DFT results

[DFT (r2SCAN)] Be2 Ni1 [Pnma]: net magnetic moment μ = 0.0 μ_B/atom
[DFT (r2SCAN)] F8 Na3 Ti1 [Cmcm] (remark: the magnetic order is undecided): largest atom-resolved magnetic moment = 0.48 Bohr magnetons, Js = 0.00 T, magnetic energy difference ΔE = E_other − EFM (lowest-energy other order) = 0.0 meV per magnetic atom
[r2SCAN+rVV10] Al1 Cl4 Ga1 [Pnna]: calculated energy band gap = 4.7 eV
[r2SCAN+U] Cl3 Ti1 [P-1]: ΔHf = -1.8 eV per atom; vs lab value: Cl3 Ti1 (phase not stated): formation enthalpy = -165 kcal/mol, or -1.79 eV/atom (298 K)
[HSEsol] Cs2CuInBr6 [I4/mmm]: calculated direct gap Eg^dir = 1.71 eV, mass per unit volume = 4.88 g cm⁻³
[DFT (PBE)] Cs1 Cu1 F6 Mg1 [Imma]: mass per unit volume = 3.97 g cm⁻³, ΔE vs. competing phases = 0 meV/atom, cohesive energy of the solid = 3.88 eV per atom
[r2SCAN+rVV10] Li6NiCl8 [Fm-3m]: ΔHf = -1.9 eV per atom
[DFT (r2SCAN)] Au3 In5 Sb1 [Imm2]: ΔHf = -0.2 eV per atom
[r2SCAN+rVV10] GdYS3 [Cmcm]: calculated direct gap Eg^dir = 1.36 eV
[a learned potential, on a structure that the potential relaxed and DFT didn't] Na3MgNbO5 [P-1]: volume of the MLFF-optimized structure without DFT optimization = 11.28 Å³ per atom, MLFF formation energy E_form of the MLFF-optimised structure without DFT re-optimisation = -2.547 eV per atom, MLP-predicted formation energy with respect to competing phases for a structure relaxed by the MLP only, without DFT = 40 meV/atom
[r2SCAN+rVV10] SnPO3 [P-3]: ΔHf = -1.9 eV per atom
[hybrid DFT (HSE06)] Cd1 Mg1 S2 [P213]: calculated energy band gap = 2.4 eV
[DFT (r2SCAN)] Co1 H3 K1 [Pm-3m]: calculated energy band gap = 0.0 eV
[DFT (r2SCAN)] As2 Li1 Zr1 [P4/nmm]: bulk modulus B0 = 85 GPa
[r2SCAN+U] Co1 Cu1 F6 [P21/c]: ΔHf = -1.9 eV per atom
[r2SCAN+rVV10] Ba2 Nb1 Rh1 Se6 [P-3m1]: net magnetic moment μ = 0.0 μ_B/atom